We ran GGA-PBEsol on BaPbZrHfO6 (space group Pmm2) and found that its ΔEf is -3.0 eV per atom.